In6Au2AgNi3 [R-3], +3% biaxial strain parallel to (0001) by r²SCAN+SOC → density of states within about 0.4 eV of the Fermi level 0.457 states/eV per atom, energy relative to the unstrained cell 16.28 meV/atom, mean in-plane stress, positive in tension 4.231 GPa
WMo4Ta [Amm2] by GGA-PBEsol → density of states within about 0.4 eV of the Fermi level 0.510 states/eV per atom, shear modulus (Hill average) 127.2 GPa, Young's modulus (Hill average) 330.8 GPa, highest zone-centre vibration of the computed cell 255.0 cm⁻¹, energy of mixing from Ta5W and Mo5W in the Cmmm structure -83.83 meV/atom, Poisson's ratio (Hill average) 0.300